DFT results

hydrogen interstitial (H_i) in amorphous In-Sn oxide with In:Sn = 5:1, 18 sampled electron trap sites, EF at the CBM by HSE06 hybrid DFT (remark: a learned potential made the glass; not checked against measurements) => proportion of sites with a stable charge of +1 100 %
interstitial H in amorphous In-Al-Zn oxide (In:Al:Zn = 3:1:2), 18 sampled sites that can trap electrons, Fermi level at the conduction band minimum by HISS (remark: a learned potential made the glass; not checked against measurements) => proportion of sites with a stable charge of +1 83 %, proportion of sites with a stable charge of -1 17 %
hydrogen interstitial (H_i) in a-In-Sn-Zn-O with In:Sn:Zn = 4:1:1, 18 sampled electron trap sites, EF at the CBM by HSE06 hybrid DFT (remark: a learned potential made the glass; not checked against measurements) => proportion of sites with a stable charge of +1 100 %
single H substituting for one O in amorphous In–W oxide of composition In:W = 5:1, 11 sampled electron trap sites, EF at the CBM by HSE06 (relaxed in HSE06) (remark: a learned potential made the glass; not checked against measurements; single trapped electrons weren't searched, and may be lower in hybrids) => proportion of sites with a stable charge of +1 100 %
hydrogen interstitial (H_i) in amorphous Sn-Zn oxide with Sn:Zn = 1:1, 18 sampled electron trap sites, EF at the CBM by r2SCAN meta-GGA (remark: a learned potential made the glass; not checked against measurements) => proportion of sites with a stable charge of +1 100 %
hydrogen interstitial (H_i) in a-In-Ga-Sn-O with In:Ga:Sn = 4:1:1, 18 sampled electron trap sites, EF at the CBM by r2SCAN meta-GGA (remark: a learned potential made the glass; not checked against measurements) => proportion of sites with a stable charge of +1 100 %